Computed values

HSE06 hybrid DFT predicts that Al2In2P3As in P3m1, #156 has a computed direct band gap of 2.166 eV.
HSE06 hybrid DFT gives GaAl4PAs4 in Imm2, #44 (at 1.5 GPa) a computed direct band gap of 2.166 eV.
DFT-LDA predicts that MgCN2 in P63/mmc, #194 has a computed direct band gap of 3.891 eV.
rVV10 gives NS2O in P-1 (at 8 GPa) a computed direct band gap of 1.736 eV.